Computed values

rhombohedral CaAg₂SnBr₆ (R-3) / r2SCAN+rVV10 / band centre from the valence band top (filled shells, Br 4p) -2.47 eV
TiPd2Ag (P4/mmm) / r2SCAN / plasma frequency 4.01 eV / rms Fermi velocity 4.18 ×10⁵ m/s / resistivity times mean free path 13.7 ×10⁻¹⁶ Ω m² / lowest plasma frequency 3.94 eV / highest plasma frequency 4.14 eV / resistivity times mean free path along best axis 13.0 ×10⁻¹⁶ Ω m²
monoclinic Ag₂AuBr₆ (P2₁/c) / r2SCAN+rVV10 / nearest neighbours (Au–Br) 2.46 Å / nearest neighbours (Ag–Br) 2.56 Å
Sr3O(OH)4 (P-3m1) / r2SCAN+rVV10 shifted to the HSE06 gap / refractive index at 589 nm (across c) 1.65 / refractive index at 589 nm (along c) 1.63
triclinic CsPb₂TiCl₈ (P-1) / HSE06 / sizes of the largest moments within atomic spheres (Ti) 0.82 μB
tetragonal La₂Rh₄PtSb₃ (P-4m2) / r2SCAN / plasma frequency 3.23 eV / rms Fermi velocity 3.89 ×10⁵ m/s / resistivity times mean free path 20.6 ×10⁻¹⁶ Ω m² / lowest plasma frequency 2.14 eV / highest plasma frequency 3.66 eV / resistivity times mean free path along best axis 16.6 ×10⁻¹⁶ Ω m²
cubic Cu₃Ni₄NbO₁₂ (Im-3) / r2SCAN+U / electrons per atom (filled shells, Cu 3d) 9.2 / band centre from the Fermi level (filled shells, Cu 3d) -4.13 eV / electrons per atom (filled shells, Ni 3d) 8.0 / band centre from the Fermi level (filled shells, Ni 3d) -3.98 eV / electrons per atom (filled shells, Nb 4d) 2.5 / band centre from the Fermi level (filled shells, Nb 4d) -4.06 eV
orthorhombic LaAuZn₂Ga (Imm2) / r2SCAN / nearest neighbours (Zn–Ga) 2.45 Å / nearest neighbours (Zn–Zn) 2.58 Å / nearest neighbours (Au–Ga) 2.59 Å / nearest neighbours (La–Ga) 3.35 Å
orthorhombic CaAl₄Se₇ (Pmn2₁) / r2SCAN+rVV10 / nearest neighbours (Al–Se) 2.36 Å / nearest neighbours (Ca–Se) 2.88 Å
cubic CuAuZnAl (F-43m) / r2SCAN / colour CIELAB (L*) 84 / colour CIELAB (a*) -1 / colour CIELAB (b*) 0.00 / colour CIELAB (C*) 1
tetragonal Pt(NH₃)₄Cl₂ (I4/mmm) / r2SCAN + spin-orbit coupling / valence spin splitting 0.00 meV / valence spin splitting coefficient α 0.00 eV Å / conduction spin splitting 0.00 meV / conduction spin splitting coefficient α 0.00 eV Å
monoclinic KYbBr₃ (Cm) / r2SCAN+rVV10 / mean electron effective mass 0.40 m_e
TiV5Mo6 (Immm) / r2SCAN / interband ε2 (3 eV) 23 / interband ε2 (5 eV) 15
trigonal Sr₂Zn₂O₂TeSe (P3m1) / r2SCAN / gap slope with pressure 47.4 meV/GPa / calculated gap slope with log volume -2.63 eV / calculated least direct gap slope with log volume -2.63 eV / hydrostatic bulk modulus 55.5 GPa
tetragonal Ba₂AuGa₇ (P-4m2) / r2SCAN / shear modulus 26.8 GPa / Young's modulus 69.4 GPa / Poisson ratio 0.29 / density 7.09 g/cm³ / hydrostatic bulk modulus 56.1 GPa / universal anisotropy index 0.13
K2CaZnP2 (Ibam) / r2SCAN + spin-orbit coupling / valence spin splitting 0.00 meV / valence spin splitting coefficient α 0.00 eV Å / conduction spin splitting 0.00 meV / conduction spin splitting coefficient α 0.00 eV Å
distorted trirutile CrTa₂O₆ / r2SCAN+U shifted to the HSE06 gap / refractive index at 589 nm (along b) 0.99 / refractive index at 589 nm (along a) 1.06 / refractive index at 589 nm (perpendicular to the ab plane) 2.68
antiperovskite Ca3PbO (Pm-3m) / r2SCAN / elastic constant (C11) 117 GPa / elastic constant (C12) 28.3 GPa / elastic constant (C44) 54.7 GPa
rhombohedral Pb₃Bi₂Po₂S₄ (R-3m) / r2SCAN+rVV10 / mean Bader basin volume (Pb) 24.6 Å³ / mean Bader basin volume (Bi) 26.2 Å³ / mean Bader basin volume (Po) 41.7 Å³ / mean Bader basin volume (S) 28.0 Å³
tetragonal Fr₂TeBr₄Cl₂ (I4/mmm) / r2SCAN+rVV10 / hole mass (in the ab plane) 1.0 m_e / hole mass (along c) 28 m_e
cubic Sr₂FeZrO₆ (Fm-3m) / r2SCAN+U / states at the Fermi level per eV per atom of its element (Sr 4d) 0.002 / states at the Fermi level per eV per atom of its element (Fe 3d) 0.30 / states at the Fermi level per eV per atom of its element (Zr 4d) 0.041 / states at the Fermi level per eV per atom of its element (O 2p) 0.15
CaMg2Br6 (C2/m) / HSE06 / calculated band gap 5.42 eV
L21 Cu₂ZrIn / r2SCAN / electrons per atom (filled shells, Cu 3d) 9.7 / band centre from the Fermi level (filled shells, Cu 3d) -3.76 eV / electrons per atom (filled shells, Zr 4d) 3.4 / band centre from the Fermi level (filled shells, Zr 4d) -2.73 eV / electrons per atom (filled shells, In 5s) 1.2 / band centre from the Fermi level (filled shells, In 5s) -7.04 eV
tetragonal SrAg₅In (I-4m2) / r2SCAN / absorption of a small sphere in water (400 to 700 nm) 28 μm²/μm³ / absorption of a small sphere in water (700 to 1350 nm) 2.9 μm²/μm³
Mg6Rh2Cu (P-3m1) / r2SCAN / formation energy -0.27 eV/atom
PaOSBr (R3m) / HSE06 / calculated least direct gap 2.81 eV / calculated band gap with spin-orbit coupling 2.20 eV / calculated least direct gap with spin-orbit coupling 2.50 eV
tetragonal Ba₂RuZnN (P4/mmm) / r2SCAN+rVV10 / electrons per atom (filled shells, Ba 5p) 6.0 / band centre from the Fermi level (filled shells, Ba 5p) -13.44 eV / electrons per atom (filled shells, Ru 4d) 7.2 / band centre from the Fermi level (filled shells, Ru 4d) -1.83 eV / electrons per atom (filled shells, Zn 3d) 10 / band centre from the Fermi level (filled shells, Zn 3d) -7.48 eV
BaAg2SnTe3S (P1) / r2SCAN+rVV10 / calculated least direct gap with spin-orbit coupling 0.35 eV
CsRbY2S4 (P-6m2) / HSE06 / calculated least direct gap 3.91 eV / calculated band gap with spin-orbit coupling 3.18 eV
Hf2FeSi (Cmcm) / r2SCAN / bulk modulus 147 GPa
tetragonal terbium tetraboride (TbB₄) (P4/mbm) / r2SCAN / interband ε2 (0.5 eV) 52 / interband ε2 (0.75 eV) 47 / interband ε2 (1 eV) 29 / interband ε2 (1.25 eV) 16 / interband ε2 (1.5 eV) 9.9 / interband ε2 (2 eV) 7.5
rhombohedral NH₄MnAs₃S₆ (R3) / r2SCAN / mean electron effective mass 1.60 m_e